1T-HfS2 (P-3m1, #164) / LDA / mean electron mass 0.52 m_e
ScAlO3 (R3c) / AM05 (remark: doubtful) / mean electron mass 2.68 m_e
ordered MoS1.5Se0.5 (P21/m, #11), 2D form, number of layers: 1 / LDA / mean electron mass 0.53 m_e
InGa3SbP3 (R3m, #160) / PBEsol+D3(BJ)-ATM / mean electron mass 0.12 m_e
MgZn3S3Te (Amm2, #38) / LDA / mean electron mass 0.16 m_e
ordered SnS1.75Se0.25 (Cm, #8), 2D form, number of layers: 1 / PBE+D3(BJ) (remark: doubtful) / mean electron mass 0.38 m_e
Mg3AsP (Cmme) / rSCAN / mean electron mass 0.29 m_e
Al5GaAs4Sb2 (P1) / AM05 / mean electron mass 0.10 m_e
Cd2Al3GaSe8 (C2) / PBEsol / mean electron mass 0.17 m_e
NaLi5CdBr8 (Immm, #71) / PBE+D3(BJ) / mean electron mass 0.37 m_e
PbBr2 (Pnma) / r²SCAN+rVV10 / mean electron mass 0.43 m_e
CsTlPb2Br6 (Pmn21, #31) / revPBE / mean electron mass 0.59 m_e
ordered GaSe0.25S0.75 (Cm, #8) / PBE+D3(BJ) / mean electron mass 0.17 m_e
Ta2NbVO10 (Pm, #6) / r2SCAN / mean electron mass 2.66 m_e
La2NiSnO6 (P21/c, #14) / PBE (remark: doubtful) / mean electron mass 1.84 m_e
ScInSi2O7 (C2, #5) / LDA / mean electron mass 0.55 m_e
Cs2ClBr (R-3m) / r²SCAN+SOC / mean electron mass 0.41 m_e
ordered Sn0.25Si0.75C (P-43m, #215) / LDA / mean electron mass 0.58 m_e
YInSc3AlN6 (Cm) / PBE / mean electron mass 0.39 m_e
Tl2ZnI3Cl (P21) / AM05 (remark: doubtful) / mean electron mass 0.47 m_e
KNaNiF6 (F-43m, #216) / PBE / mean electron mass 2.41 m_e
In2TeSe (P63mc) / r²SCAN+D3(BJ) / mean electron mass 0.10 m_e
ordered W0.25Mo0.75S2 (Cm, #8) / r²SCAN+rVV10 / mean electron mass 0.73 m_e
Sn2GeSi2CN8 (Pm) / LAK / mean electron mass 0.34 m_e